DFT results

## an adlayer of atomic N on Sc/Si-terminated ScSi(010) (axes c < a < b), 1.16 nm² cell
RPBE//rev-vdW-DF2 results
remark: not checked against measurements; the surface itself rearranges; at best metastable in rev-vdW-DF2; lies above a mixture of thinner and denser layers in rev-vdW-DF2
average formation energy per adsorbate with respect to N2 gas, 10.3 adsorbates/nm²: -0.72 eV